First-principles data

formula  method  length of the breaking O-B bond in the transition state [Å]  abs(ν_imag) at the TS, rigid slab [cm⁻¹]  net Bader charge of the adsorbate at the transition state [e]  zero-point energy correction to the forward activation energy [eV]
loss of one O atom from adsorbed OBO to the Mo(110) surface, leaving BO* and O*  rev-vdW-DF2  1.81  366  -1.63  -0.04